Q: What does DFT (r2SCAN) give for an O atom (bonded to 1 In, 1 Ga and 1 Zn; 3.69 Å from the defect) at interstitial H (charge -1; as a hydroxyl; nearest metals Ga at 2.4 Å, Zn at 2.5 Å, Ga at 2.7 Å, In at 2.9 Å and Zn at 3.0 Å) in amorphous InGaZnO4 of low density (5.53 g/cm³) (remark: such values missed their lab check; a learned potential made the glass; metals trap two of the electrons, and in HSE06 such forms are almost never as stable as charge +1; includes a lasting rearrangement of the glass)?
A: The C_Q(¹⁷O) is 4.88 MHz and the asymmetry parameter of the nuclear quadrupole interaction is 0.74.

Task: estimate the r²SCAN+rVV10 result for HfO2 with the tetragonal P42/nmc structure (lattice-matched to the polar phase's (001) plane under +1% biaxial strain, in its own preferred orientation by energy) (remark: this method missed its lab check; linear only in small fields; functionals disagree widely).
Answer: tr(ε^S)/3 (static, relative) 160.3, zero-frequency out-of-plane permittivity, strain-clamped, with in-plane fourfold axis 218.7, smallest principal value of εr^S (static) 16.4, middle principal static relative permittivity at fixed strain 218.5 and highest principal static relative permittivity at constant strain 246.1

Q: What does r²SCAN+rVV10 give for SiMe3F adsorbed on bare RuAl(110) (coverage 1.00 per nm², reacted: split into SiC2H6F (on Ru) and CH3 (on Ru), 1 Si-C bond opened) (remark: this method missed its lab check; other products may be lower)?
A: The adsorption energy with surface reaction, referenced to the gas-phase molecule (exothermic negative) is -1.11 eV.

Task: estimate the r²SCAN+rVV10 result for a polar o-phase (Pca21) HfO2 (001) film with 6 layers of metal ions and vacuum on both sides (polar axis c, 1×2 cell, with 2 × (OH⁻ added on the positive face and H⁺ added on the negative face), doped with 1 Nb for Hf and 1 N for O per 52 Å² cell, dopants in the outermost cation layer at the polarization's negative face) (remark: not checked against measurements).
Answer: shortest Nb–N distance 4.69 Å and mean Δ(bond vector) far from dopants 0.01 Å

Q: What does transition-state theory on rev-vdW-DF2//r²SCAN+rVV10 give for the reaction Si-H* + aniline → Si-NHPh* + H2 on (101)-oriented α-cristobalite SiO2 with surface Si–H species at an areal density of 4.9 nm⁻² (surface cell area 1.63 nm², p = 10 Pa) (remark: this method missed its lab check on sticking probabilities)?
A: The log10 of the site-normalised net rate (s⁻¹) at 150 °C, parallel reactions not considered is -17.5, the log10 of the site-normalised net rate (s⁻¹) at 250 °C, parallel reactions not considered is -14.2, the log10 of the site-normalised net rate (s⁻¹) at 350 °C, parallel reactions not considered is -12.0 and the log10 of the site-normalised net rate (s⁻¹) at 450 °C, parallel reactions not considered is -10.4.

Task: estimate the LAK on r²SCAN geometries result for a Ga atom (bonded to 5 O at 1.82 to 2.01 Å) in amorphous In-Ga-Zn oxide (In:Ga:Zn = 1:3:2) (defect-free, quenched sample 3) (remark: such values missed their lab check; a learned potential made the glass).
Answer: NQCC C_Q for Ga-71 -16.8 MHz

Task: estimate the r²SCAN+rVV10 result for a loss peak (mostly the C-H stretch of CH3 bonded to N; the 2nd highest in wavenumber of 3 such) in the infrared difference spectrum (after less before, reacting groups only, field normal to the surface, 20 cm-1 line width) of the step NMe2* + H* → HNMe2 (earlier: HNMe2 dissociates at a bond to H) on bare Ru(0001) (1.0 nm² cell) (remark: not checked against measurements; the product may have lower forms).
Answer: integrated IR intensity of a single line as high as the loss peak, per cell 8.6 km/mol

Q: What does r²SCAN-D4//ωB97X-D3(BJ) give for the gas-phase dissociative ionization e⁻ + ZnCl(NEtMe) → ZnCl + NEtMe⁺ (rearranged) + 2 e⁻ (remark: not checked against measurements)?
A: The thermodynamic threshold energy at 0 K is 8.06 eV.

Task: estimate the RPBE//r²SCAN+rVV10 result for the etch step (*Si)GeCl3 + HCl(g) → *SiH + GeCl4(g) (HCl breaking the last Ge-Si back bond; once the site has reacted with 2 Cl2; Ge in place of the reacting Si atom) on dimer-reconstructed Si(100)-(2×1) surface with each dimer atom capped by one Cl (1.18 nm² surface cell) (remark: r2SCAN+rVV10 missed its lab check on barriers; includes the strain of a crowded layer).
Answer: Ea from an intermediate 1.04 eV, transition-state energy relative to the separated reactants -0.57 eV and reverse reaction barrier with the products still adsorbed 2.96 eV

Q: What does HSE06 on r²SCAN geometries give for an O atom (bonded to 3 Ga; 3.00 Å from the defect) at interstitial H (charge +1; as a hydroxyl; nearest metals Ga at 2.3 Å, Ga at 2.4 Å, Ga at 2.4 Å, Ga at 2.8 Å and Ga at 3.0 Å) in Ga2O3 in the amorphous phase (remark: such values missed their lab check; a learned potential made the glass)?
A: The C_Q(¹⁷O) is 5.53 MHz.

Task: estimate the PBEsol ΔSCF on r²SCAN+rVV10 geometries result for a Si atom (in C3H9Si; bonded to 3 C, and to Ta of the surface) of reacted SiMe3Cl (split into C3H9Si (on Ta) and Cl (on Ta)) on distorted cubic TaN(100) without adsorbates (at a coverage of 0.65/nm²) (remark: its lab check passed, but had no case like this; the thin slab distorts; the surface is metastable, as it has a lower form; the slab is probably too thin, so it may be 0.4 eV off; other products may be lower).
Answer: silicon 2p3/2 electron binding energy below the Fermi level after calibration against a single experimental peak 99.40 eV

Q: What does B2GP-PLYP-D3(BJ)//ωB97X-D3(BJ) give for the gas-phase ion-pair formation e⁻ + GeMe3(OMe) → GeMe3⁺ + OCH3⁻ + e⁻ (remark: not checked against measurements)?
A: The thermodynamic threshold energy at 0 K is 8.81 eV.